Formula  Symmetry  System  Method  Remark  Result
AgTi₂  I4/mmm  -  HSEsol  -  calculated E_g 0.00 eV
CPSc₃(110) slab  Cmcm  6.6-Å-thick slab  AM05  -  calculated E_g 0.00 eV
W3Mo3Al2  R32  neutral W vacancy, 32-atom cell  r²SCAN  -  average displacement of first-nearest-neighbor atoms away from the defect site -0.002 Å; maximum change in position of a host atom 0.100 Å
gamma-MnP₄  -  arsenic replacing phosphorus (As_P) (site 8 of 8), substituted fraction x = 1/32  GGA-PBEsol  -  substitution energy E_sub 0.78 eV
La₂ScZn  P4mm  neutral zinc vacancy defect (Vac_Zn), 32-atom simulation cell, with respect to the elemental phases  SOGGA  doubtful: it includes the strain energy of another functional's geometry  formation energy E_f 1.54 eV
melilite-type CdGe₂OS₆Sr₂  -  -  SevenNet-0 (machine-learned potential)  -  cell volume per atom 25.0 Å³ per atom
T2-Ta5B2Si  I4/mcm  neutral B-on-Si antisite, 32-atom cell  r²SCAN  -  average displacement of first-nearest-neighbor atoms away from the defect site -0.041 Å; maximum change in position of a host atom 0.058 Å
Cu₄Ga₃O₈Sc  P2/m  aluminum replacing gallium (Al_Ga) (site 3 of 3), substituted fraction x = 1/6  HSEsol  -  calculated widest gap in the density of states around E_F 2.664 eV; calculated HOMO-LUMO gap 2.664 eV
AlGaIn₆N₈  Cm  neutral nitrogen vacancy defect (Vac_N) (site 3 of 8), 32-site supercell  r²SCAN  -  average displacement of first-nearest-neighbor atoms away from the defect site 0.050 Å; maximum change in position of a host atom 0.233 Å
Ga₂GeO₆Zn  P3̄m1  sulfur replacing oxygen (S_O) (next to 3 Ga), substituted fraction x = 1/24  r²SCAN  -  lattice parameter a 3.034 Å; c lattice constant 15.24 Å; average distance from the impurity site to the 3 nearest atoms 2.245 Å; volumetric strain based on volume per atom 8.213 %
Al₂GaIn₄P₇  Imm2  neutral aluminum vacancy defect (Vac_Al) (site 1 of 2), 28-site supercell  LDA  doubtful: the moment doesn't fit the electron count, so bands are partly filled on this k-mesh  calculated widest gap in the density of states around E_F 0.392 eV; calculated HOMO-LUMO gap 0.000 eV
Ge₂Sb₄SeTe₇  Pm  iodine replacing tellurium (I_Te) (site 2 of 7), substituted fraction x = 1/14  mBEEF  -  calculated HOMO-LUMO gap 0.000 eV
Mg6SSe5  C2/m  -  MACE-MPA-0 (machine-learned potential)  without LO-TO splitting  highest phonon wavenumber at q = 0 (without LO–TO splitting) 314 cm^-1
RbSe  P31m  Te substituting for Se (site 2 of 2), 1 in 18  MACE-MPA-0 (machine-learned potential)  -  substitution energy E_sub 0.13 eV
AgBr₃Mn  C2/m  neutral silver vacancy defect (Vac_Ag), 30-site supercell  r²SCAN  -  calculated widest gap in the density of states around E_F 2.467 eV; calculated HOMO-LUMO gap 0.000 eV
Al₂CaZn₂  P4/nmm  tin replacing zinc (Sn_Zn) (5-fold site), 25% Sn substitution  GGA-PBEsol  -  density of states within about 0.4 eV of the Fermi energy 0.295 states/eV per atom
N₇Ti₆Zr  I4/mmm  carbon replacing nitrogen (C_N) (site 1 of 4), 14.3% C substitution  GGA-PBEsol  -  density of states within about 0.4 eV of the Fermi energy 0.374 states/eV per atom
AlCo₂NiPt₂  -  thin (010)-oriented layer, ~7 Å thick, indexed on the ordered crystal's axes  HISS  -  net magnetic moment μ 0.85 μB per atom
AlGa₂Se₄Te₂Tl₃  Cm  -  HSE06+D3(BJ)  doubtful: it includes the strain energy of another functional's geometry  mixing energy relative to Tl₃Ga₃Se₄Te₂ and Tl₃Al₃Se₄Te₂ in the Cm structure 2.751 meV atom⁻¹
NbV5C4  P4/m  -  HSE  -  K_0 310 GPa
NbO₈Sc₂V  Amm2  -  HSE  -  calculated E_g 4.94 eV
MnS₄Y₂  I4₁/amd  -  r²SCAN  -  maximum local spin moment 4.442 Bohr magnetons
TiV7  R-3m  Mo substituting for Ti, 1 in 4  GGA-PBEsol  -  substitution energy E_sub -0.66 eV
Au₂GaLaSi(100) slab  P4/nmm  8.7-Å-thick slab  BLYP  -  workfunction 3.57 eV